Computed values

compound & case & functional & remark & result \\
\hline
TiO2 in the amorphous state & reaction Ti-O + CH3OH → Ti-OCH3 + H-O of one molecule with one Ti-O bond, attack at the Ti of one TiO6 unit, 1.95 Å bond taken as typical, leaving O shared by 3 Ti at 107° and 135° to this bond & rev-vdW-DF2 on r2SCAN+rVV10 geometries & barely checked against measurements; a learned potential made the glass; other bonds change too; probably about 0.2 eV too low, to judge by coupled cluster on molecules; the search is unsure in glasses with a metal; the attacked bond doesn't fully break; a higher saddle may lie on the way & reaction barrier measured from the free molecule and the empty glass 3.87 eV \\
Si4O5N2 in the amorphous state & reaction Si-N + H2 → Si-H + H-N of one molecule with one Si-N bond, one typical 1.74 Å Si–N bond, bonded neighbours: 2 O and 2 N for the target Si, 3 Si for the outgoing N, whose back-bonds lie at 115° and 126° to the bond & r2SCAN on r2SCAN+rVV10 geometries & barely checked against measurements; a learned potential made the glass; probably about 0.2 eV too low, to judge by coupled cluster on molecules; the highest of 3 saddles & reaction barrier measured from the free molecule and the empty glass 2.86 eV; E_act with respect to the molecule's most favorable state next to the bond 2.74 eV \\
amorphous SiC:H with a hydrogen content of 42 at.% (simulation cell Si40C44H60) & reaction Si-Si + CH3OH → Si-OCH3 + H-Si of one molecule with one Si-Si bond, selected typical bond: 2.38 Å, target Si coordination: 3 C and 1 Si, leaving Si coordination: 3 C and 1 Si, angles to the bond at the leaving atom: 97°, 109°, 115° & r2SCAN on r2SCAN+rVV10 geometries & barely checked against measurements; the glass is a bond-switching model; other bonds change too; probably about 0.2 eV too low, to judge by coupled cluster on molecules & reaction barrier measured from the free molecule and the empty glass 2.95 eV; E_act with respect to the molecule's most favorable state next to the bond 3.23 eV \\
(0001) face of beta-Si3N4 carrying 6.0 OH and 6.0 NH groups per square nanometer & etch step (*N)SiF3 + HF(g) + HF(g) → *NH + HF(g) + SiF4(g) (HF breaking the last Si-N back bond, with a second HF as the proton's relay; once the site has reacted with 2 HF), simulation box with 1.50 nm² in-plane area & HSE06-D3(BJ)//r2SCAN+rVV10 with a ωB97M-V cluster correction & r2SCAN+rVV10 missed its lab check on barriers; the surface is metastable, as it has a lower form & TS energy relative to isolated reactants 0.63 eV \\
GeSe2 in the amorphous state & reaction Ge-Se + HCl → Ge-Cl + H-Se of one molecule with one Ge-Se bond, lowest obtained in a survey of bonds of the same type & r2SCAN on r2SCAN+rVV10 geometries & barely checked against measurements; a learned potential made the glass; probably about 0.2 eV too low, to judge by coupled cluster on molecules & reaction barrier measured from the free molecule and the empty glass 0.52 eV \\
OH-terminated SiO2(101) (α-cristobalite, single silanols, 4.9 OH nm⁻²) & etch step (*O)3Si(CH3) + Cl(g) → (*O)3Si(CH2•) + HCl(g) (Cl• taking H), simulation box with 1.63 nm² in-plane area & r2SCAN+rVV10 & this method missed its lab check on barriers; semilocal DFT tends to lower or remove radicals' barriers; without the halogen atom's spin-orbit coupling & TS energy relative to isolated reactants -0.34 eV \\
Si36O75H6 model of amorphous SiO2 with a 1:6 OH-to-Si ratio & reaction Si-O + CH3OH → Si-OCH3 + H-O of one molecule with one Si-O bond, for one representative 1.62 Å Si–O bond, attacked Si coordinated by 4 O, leaving O by 2 Si, Si–O–Si angle 128° & r2SCAN+rVV10 & barely checked against measurements; the glass is a bond-switching model; probably about 0.2 eV too low, to judge by coupled cluster on molecules; the highest of 2 saddles; a higher saddle may lie on the way & reaction barrier measured from the free molecule and the empty glass 1.50 eV; E_act with respect to the molecule's most favorable state next to the bond 1.68 eV \\
amorphous LaAlO3 & reaction Al-O + CH3OH → Al-OCH3 + H-O of one molecule with one Al-O bond, lowest found in a search over such bonds & PBE0-D3(BJ) on r2SCAN+rVV10 geometries & barely checked against measurements; a learned potential made the glass; probably about 0.2 eV too low, to judge by coupled cluster on molecules; the search is unsure in glasses with a metal; the molecule may have easier ways to react; the attacked bond doesn't fully break & reaction barrier measured from the free molecule and the empty glass 0.43 eV \\
Ge(110), with one F on each top Ge atom & etch step (*Ge)GeF3 + Br(g) → *Ge• + GeBrF3(g) (Br• breaking the last Ge-Ge back bond; once the site has reacted with 2 F2), 1.36 nm² cell & HSE06-D3(BJ)//r2SCAN+rVV10 with a ωB97M-V cluster correction & r2SCAN+rVV10 missed its lab check on barriers; semilocal DFT tends to lower or remove radicals' barriers; without the halogen atom's spin-orbit coupling & transition state energy with respect to the separated reactants 0.25 eV \\
TiSi2O6 in the amorphous state & reaction Si-O + H2O → Si-OH + H-O of one molecule with one Si-O bond, for one representative 1.61 Å Si–O bond, attacked Si coordinated by 4 O, leaving O by 2 Si, Si–O–Si angle 155° & PBE0-D3(BJ) on r2SCAN+rVV10 geometries & barely checked against measurements; a learned potential made the glass; other bonds change too; probably about 0.2 eV too low, to judge by coupled cluster on molecules; the search is unsure in glasses with a metal & reaction barrier measured from the free molecule and the empty glass 1.28 eV \\
La2Si2O7 in the amorphous state & reaction La-O + NH3 → La-NH2 + H-O of one molecule with one La-O bond, for cleavage of one typical La–O bond of length 2.68 Å, La center bound to 7 O, departing O bound to 1 Si and 3 La, angles at O of 88°, 102° and 105° to the bond & r2SCAN+rVV10 & barely checked against measurements; a learned potential made the glass; other bonds change too; probably about 0.2 eV too low, to judge by coupled cluster on molecules; the search is unsure in glasses with a metal; includes a lasting rearrangement of the glass; a higher saddle may lie on the way & reaction barrier measured from the free molecule and the empty glass 1.73 eV \\
BPSG oxide with atomic ratios B/Si = 3/14 and P/Si = 2/14 (simulation cell Si28B6P4O75) & reaction Si-O + CH3OH → Si-OCH3 + H-O of one molecule with one Si-O bond, at one 1.64 Å bond selected for low product energy, attacked Si coordinated by 4 O, leaving O by 1 P and 1 Si, Si–O–P angle 137° & r2SCAN on r2SCAN+rVV10 geometries & barely checked against measurements; the glass is a bond-switching model; probably about 0.2 eV too low, to judge by coupled cluster on molecules & reaction barrier measured from the free molecule and the empty glass 1.04 eV; E_act with respect to the molecule's most favorable state next to the bond 1.30 eV \\